First-principles data

We ran ωB97X-D3(BJ) on gaseous SiHI2 (name: diiodosilyl radical) and found that its harmonic vibrational wavenumber (mode 1 of 6, in increasing order) is 83 1/cm, its harmonic vibrational wavenumber (mode 2 of 6, in increasing order) is 346 1/cm, its harmonic vibrational wavenumber (mode 3 of 6, in increasing order) is 428 1/cm, its harmonic vibrational wavenumber (mode 4 of 6, in increasing order) is 578 1/cm, its harmonic vibrational wavenumber (mode 5 of 6, in increasing order) is 717 1/cm and its harmonic vibrational wavenumber (mode 6 of 6, in increasing order) is 2213 1/cm.
When the band of the Si-H stretch of SiH bonded to three Si (2 modes per cell) at the reacting site before the step Cl* + H* → HCl(g) (at two bonded surface atoms (Si-Cl and Ge-H)) on H-terminated Si(110) (apart from the reaction site) (lateral cell size 1.3 nm²) is calculated with r2SCAN+rVV10, the mean harmonic wavenumber weighted by IR intensity is 2178 1/cm, the anharmonic frequency (Morse estimate) is 2099 1/cm and the harmonic frequency of the deuterated isotopologue (D replacing H) is 1566 1/cm.
When the band of the bend of CH bonded to two C (the 5th highest in wavenumber of 7 such; one mode per cell) at the reacting site after the step O-H* + SiPh(OMe)3 → O-SiPh(OMe)2* + MeOH on α-cristobalite SiO2(101) with 4.9 single silanols per nm² (1.6 nm² cell) is calculated with rev-vdW-DF2 (remark: such values missed their lab check in r2SCAN+rVV10; the product may have lower forms), the harmonic normal-mode frequency is 905 1/cm.
We ran PBEsol on the band of the skeletal bend at W bonded to five F and two O (mixed with the Hf-F stretch of F bonded to Hf and W; the highest in wavenumber of 3 such; one mode per cell) at the reacting site after the step O-H* + WF6 → O-WF5* + HF on hydroxylated m-HfO2(-111) (2.3 terminal OH and 2.3 μ-OH per nm²) (lateral cell size 1.3 nm²) (remark: such values missed their lab check in r2SCAN+rVV10; the product may have lower forms) and found that its harmonic normal-mode frequency is 486 1/cm.
We ran HSE06 at r2SCAN's lattice on the complex formed by Zr-site Si and H at an interstitial site (Si_Zr–H_i) in monoclinic ZrO2 (charge -1, C1 symmetry, local vibrational mode: the 2nd highest of 6, a bend or wag of H across its bond to Si) (remark: its lab check passed, but had no case like this) and found that its mode frequency (harmonic) is 965 1/cm.
When the band of the bend of OH bonded to two Al (mixed with the rock of CH3 bonded to Si; the 3rd highest in wavenumber of 3 such; 2 modes per cell) at the reacting site after the step O-H* + SiMe3Cl → O-SiMe3* + HCl on hydroxylated alpha-Al2O3 (0001) carrying 15.3 × 10¹⁴ bridging OH/cm² (lateral cell size 1.4 nm²) is calculated with r2SCAN+rVV10 (remark: such values missed their lab check in r2SCAN+rVV10; the product may have lower forms), the mean harmonic wavenumber weighted by IR intensity is 793 1/cm.
When the band of the O-H stretch of OH bonded to Hf and In (one mode per cell) at the reacting site after the step O-H* + HfCl4 → O-HfCl3* + HCl on hydroxylated bixbyite-type In2O3(111) (3.4 bridging OH nm⁻²) (lateral cell size 1.8 nm²) is calculated with PBEsol (remark: such values missed their lab check in r2SCAN+rVV10; the product may have lower forms), the harmonic normal-mode frequency is 3619 1/cm.
When the complex formed by Si-site Ga and a C self-interstitial (Ga_Si–C_i) in 4H-SiC (4H polytype, charge +1, Cs symmetry, local vibrational mode: the only one, mainly a stretch of C-C) is calculated with PBEsol at r2SCAN's lattice, the mode frequency (harmonic) is 1802 1/cm.
When the band of the rock of NH2 bonded to Al (mixed with the Al-N stretch of NH2 bonded to Al; 4 modes per cell) at the reacting site before the step N-H* + Hf(NMe2)4 → N-Hf(NMe2)3* + HNMe2 on (10-10) surface of AlN with one NH2 group bonded to each outermost aluminum and one hydrogen atom to each outermost nitrogen (lateral cell size 0.9 nm²) is calculated with rev-vdW-DF2 (remark: less sure, as it couples to atoms that were held), the mean harmonic wavenumber weighted by IR intensity is 724 1/cm.
When Mg on Si's site next to Ti on Si's site in β-Si3N4 (P63/m) (charge -2, C1 symmetry, local vibrational mode: the 2nd highest of 4, mostly of atoms other than the defect's Mg) is calculated with HSE06 at r2SCAN's lattice (remark: may lie within the host's longitudinal optical band), the mode frequency (harmonic) is 1193 1/cm.
When gaseous TiF(OH) (name: fluoro(hydroxo)titanium) is calculated with ωB97X-D3(BJ), the harmonic vibrational wavenumber (mode 1 of 6, in increasing order) is 88 1/cm, the harmonic vibrational wavenumber (mode 2 of 6, in increasing order) is 409 1/cm, the harmonic vibrational wavenumber (mode 3 of 6, in increasing order) is 436 1/cm, the harmonic vibrational wavenumber (mode 4 of 6, in increasing order) is 625 1/cm, the harmonic vibrational wavenumber (mode 5 of 6, in increasing order) is 765 1/cm and the harmonic vibrational wavenumber (mode 6 of 6, in increasing order) is 3997 1/cm.
When the complex formed by Se-site N and H at an interstitial site (N_Se–H_i) in cubic ZnSe (charge 0, C3v symmetry, local vibrational mode: the highest of 4, mainly a stretch of N-H) is calculated with HSE06 at r2SCAN's lattice, the ω_harm (64-site cell, 1 k-point) is 3440 1/cm.
When the complex formed by S-site N and a vacancy on the S sublattice (NS–VS) in 2H-MoS2 (P63/mmc, no. 194) (2H polytype, at the measured lattice, charge +1, C3v symmetry, local vibrational mode: the 2nd highest of 2) is calculated with r2SCAN (remark: the structure may be metastable in r2SCAN; may lie within the host's longitudinal optical band), the mode frequency (harmonic) is 491 1/cm and the harmonic vibrational frequency with the defect's ¹⁴N replaced by ¹⁵N is 484 1/cm.
When gaseous InHBr⁺ (singlet, cation of: bromohydridoindium) is calculated with ωB97X-D3(BJ), the harmonic vibrational wavenumber (mode 1 of 4, in increasing order) is 330 1/cm, the harmonic vibrational wavenumber (mode 2 of 4, in increasing order) is 432 1/cm, the harmonic vibrational wavenumber (mode 3 of 4, in increasing order) is 433 1/cm and the harmonic vibrational wavenumber (mode 4 of 4, in increasing order) is 2061 1/cm.
We ran r2SCAN on N at an interstitial site (N_i) in wurtzite ZnO (charge 0, Cs symmetry, local vibrational mode: the highest of 3, mainly a stretch of O-N) (remark: its lab check passed, but had no case like this) and found that its mode frequency (harmonic) is 1102 1/cm, its harmonic vibrational frequency with the defect's ¹⁴N replaced by ¹⁵N is 1082 1/cm and its harmonic LVM frequency with one ¹⁶O located 1.37 Å from the defect N replaced by ¹⁸O is 1074 1/cm.
When the complex formed by O-site N and H at an interstitial site (N_O–H_i) in HfSiO4 (I41/amd, no. 141) (charge +2, C1 symmetry, local vibrational mode: the 2nd highest of 4, a bend or wag of H across its bond to N) is calculated with r2SCAN, the mode frequency (harmonic) is 1436 1/cm, the harmonic vibrational frequency with the defect's ¹⁴N replaced by ¹⁵N is 1434 1/cm and the harmonic LVM frequency with one ¹⁶O located 1.51 Å from the defect N replaced by ¹⁸O is 1433 1/cm.
When the complex formed by substitutional N and H at an interstitial site (N_Ge–H_i) in Ge-I (at the measured lattice, charge 0, C3v symmetry, local vibrational mode: the highest of 4, mainly a stretch of N-H) is calculated with RPBE (remark: rough, as the stretch pulls hard on its neighbours), the ω_harm (64-site cell, 1 k-point) is 2643 1/cm.
We ran ωB97X-D3(BJ) on gaseous BClI⁺ (singlet, cation of: chloroiodoboron) and found that its harmonic vibrational wavenumber (mode 1 of 4, in increasing order) is 282 1/cm, its harmonic vibrational wavenumber (mode 2 of 4, in increasing order) is 283 1/cm, its harmonic vibrational wavenumber (mode 3 of 4, in increasing order) is 384 1/cm and its harmonic vibrational wavenumber (mode 4 of 4, in increasing order) is 1320 1/cm.
When the band of the symmetric C-H stretch of CH3 bonded to C (one mode per cell) at the reacting site after the step EtSH → SEt* + H* (EtSH dissociates at a bond to H) on bare (110)-oriented Mo (lateral cell size 1.1 nm²) is calculated with r2SCAN+rVV10 (remark: such values missed their lab check in r2SCAN+rVV10; the product may have lower forms), the harmonic normal-mode frequency is 3013 1/cm, the anharmonic frequency (Morse estimate) is 2884 1/cm and the harmonic frequency of the deuterated isotopologue (D replacing H) is 2164 1/cm.
We ran ωB97X-D3(BJ) on gaseous ICN⁺ (doublet, cation of: cyanogen iodide) and found that its harmonic vibrational wavenumber (mode 1 of 4, in increasing order) is 254 1/cm, its harmonic vibrational wavenumber (mode 2 of 4, in increasing order) is 302 1/cm, its harmonic vibrational wavenumber (mode 3 of 4, in increasing order) is 561 1/cm and its harmonic vibrational wavenumber (mode 4 of 4, in increasing order) is 2123 1/cm.
We ran r2SCAN+rVV10 on a gain peak (mostly the antisymmetric C-H stretch of CH3 bonded to C; the highest in wavenumber of 3 such) in the infrared difference spectrum (after less before, reacting groups only, field normal to the surface, 20 cm-1 line width) of the step AsH2C(CH3)3(g) → AsHC(CH3)3* + H* (at two bonded surface atoms (bare Al and bare As)) on clean AlAs(110) (lateral cell size 1.4 nm²) (remark: the product may have lower forms) and found that its harmonic normal-mode frequency is 3081 1/cm.
When the complex formed by Ga-site Zn and H at an interstitial site (Zn_Ga–H_i) in wurtzite GaN (charge 0, C3v symmetry, local vibrational mode: the 2nd highest of 3, 2-fold degenerate) is calculated with PBEsol at r2SCAN's lattice (remark: may lie within the host's longitudinal optical band), the mode frequency (harmonic) is 732 1/cm.
When the band of the bend of GeH bonded to Ge and two Si (2 modes per cell) at the reacting site after the step Si-H* + Hf(NMe2)4 → Si-Hf(NMe2)3* + HNMe2 on hydrogen-terminated Si0.5Ge0.5(100) (2×1 reconstruction, one hydrogen atom at each end of every dimer) (lateral cell size 1.2 nm²) is calculated with PBEsol (remark: one random arrangement of the alloy; the product may have lower forms), the mean harmonic wavenumber weighted by IR intensity is 532 1/cm.
We ran RPBE at r2SCAN's lattice on interstitial F in InGaZnO4 (P2/m) (Ga and Zn ordered in rows, charge -1, Cs symmetry, local vibrational mode: the 2nd highest of 3, mostly of atoms other than the defect's F) (remark: its lab check passed, but had no case like this) and found that its mode frequency (harmonic) is 710 1/cm.
When gaseous BO2⁻ (singlet, anion of: boron dioxide) is calculated with ωB97X-D3(BJ), the harmonic vibrational wavenumber (mode 1 of 4, in increasing order) is 610 1/cm, the harmonic vibrational wavenumber (mode 2 of 4, in increasing order) is 610 1/cm, the harmonic vibrational wavenumber (mode 3 of 4, in increasing order) is 1106 1/cm and the harmonic vibrational wavenumber (mode 4 of 4, in increasing order) is 1978 1/cm.